At the r2SCAN level, interstitial hydrogen complexed with hafnium-site zirconium in m-HfO2 shows a metastable transition level above valence band (+1/0) of 4.34 eV and a metastable transition level above valence band (0/-1) of 2.07 eV. At the r2SCAN level, aluminum-site boron complexed with aluminum-site boron in w-AlN shows a metastable transition level above valence band (0/-1) of 4.85 eV. At the r2SCAN level, Al on Mg's site next to N on O's site in MgO (space group Fm-3m) (remark: Al_Mg–N_O(+4) may not be converged) shows a metastable transition level above valence band (+4/+3) of -0.68 eV. At the HSE06 level, zinc-site tin complexed with oxygen-site chlorine in wurtzite ZnO shows a metastable transition level above valence band (+3/+2) of 2.14 eV, a metastable transition level below conduction band (+3/+2) of 0.39 eV, a metastable transition level above valence band (+2/+1) of 1.90 eV and a metastable transition level below conduction band (+2/+1) of 0.63 eV. At the r2SCAN level, zirconium-site hafnium complexed with oxygen-site chlorine in monoclinic ZrO2 (space group P21/c, monoclinic) shows a metastable transition level above valence band (+2/+1) of -0.21 eV. According to r2SCAN, oxygen-site nitrogen complexed with tin-site gallium in rutile SnO2 (space group P42/mnm, tetragonal) (remark: Ga_Sn–N_O(+3) has rearranged away from the named sites) has a metastable transition level above valence band (+3/+2) of 1.03 eV. At the r2SCAN level, an indium vacancy defect complexed with gallium-site tin in ZnGaInO4 (space group P2/m, monoclinic) (atomically ordered alloy) (remark: the host may rearrange around Sn_Ga–v_In(+1); Sn_Ga–v_In(0) can rearrange into a lower defect; Sn_Ga–v_In can rearrange into a lower defect) shows a metastable transition level above valence band (+1/0) of -0.21 eV. At the HSE06 level, silicon-site phosphorus complexed with oxygen-site fluorine in zircon-type HfSiO4 (remark: some electrons of F_O–P_Si(-6) may be the host's own; F_O–P_Si(-6) may not be converged; the host may rearrange around F_O–P_Si(-6)) shows a metastable transition level above valence band (-5/-6) of 6.14 eV and a metastable transition level below conduction band (-5/-6) of 1.10 eV. At the HSE06 level, interstitial fluorine complexed with silicon-site arsenic in alpha-quartz SiO2 shows a metastable transition level above valence band (0/-1) of 5.69 eV and a metastable transition level below conduction band (0/-1) of 2.09 eV. According to r2SCAN, nitrogen-site carbon complexed with silicon-site boron in Si2N2O (space group Cmc21, orthorhombic) (remark: B_Si–C_N can rearrange into a lower defect) has a metastable transition level above valence band (+1/0) of 0.15 eV. At the HSE06 level, silicon-site magnesium complexed with silicon-site carbon in beta-Si3N4 shows a metastable transition level above valence band (-2/-3) of 5.01 eV and a metastable transition level below conduction band (-2/-3) of 0.76 eV. At the r2SCAN level, scandium-site zirconium complexed with oxygen-site nitrogen in C-type Sc2O3 (remark: N_O–Zr_Sc(+5) has rearranged away from the named sites; N_O–Zr_Sc(+5) may not be converged) shows a metastable transition level above valence band (+5/+4) of 0.40 eV. According to r2SCAN, gallium-site lithium complexed with gallium-site calcium in wurtzite GaN (space group P63mc, hexagonal) has a metastable transition level above valence band (-1/-2) of 0.61 eV. At the r2SCAN level, Mg on Cu's site next to Na on Cu's site in Cu2O (space group Pn-3m) (remark: the host may rearrange around Mg_Cu–Na_Cu(0); the host may rearrange around Mg_Cu–Na_Cu(-1)) shows a metastable transition level above valence band (0/-1) of 0.62 eV. At the r2SCAN level, hafnium-site tungsten complexed with hafnium-site scandium in ordered Hf0.5Zr0.5O2 (space group Pc, monoclinic) (atomically ordered alloy) (remark: some electrons of Sc_Hf–W_Hf(-4) may be the host's own) shows a metastable transition level above valence band (-3/-4) of 4.24 eV. At the r2SCAN level, gallium-site zinc complexed with oxygen-site nitrogen in beta-Ga2O3 (space group C2/m, monoclinic) (remark: the host may rearrange around N_O–Zn_Ga(+4)) shows a metastable transition level above valence band (+5/+4) of -0.91 eV.